optB86b-vdW gives dihafnium selenide (P63/mmc) a density of 11.69 g/cm3, a decomposition energy ΔE_d (compound minus competing phases) of -21 meV per atom and a DOS at the Fermi level of 0.37 per eV per atom.
r2SCAN predicts that magnesium zirconate (R3c) has a density of 4.73 g/cm3, a decomposition energy ΔE_d (compound minus competing phases) of 48 meV per atom and a cohesive energy (E_coh) of 6.57 eV per atom.
r²SCAN+U gives VBiSr2O6 (Cmc21) a density of 5.33 g/cm3 and a decomposition energy ΔE_d (compound minus competing phases) of -2 meV per atom.
r2SCAN gives ErKTe2 (R-3m) a density of 5.47 g/cm3 and a decomposition energy ΔE_d (compound minus competing phases) of -149 meV per atom.